crystal; space group; theory; average volume per atom [Å^3/atom]
FePt3Ni8; P2/m; EAM (force field); 11.5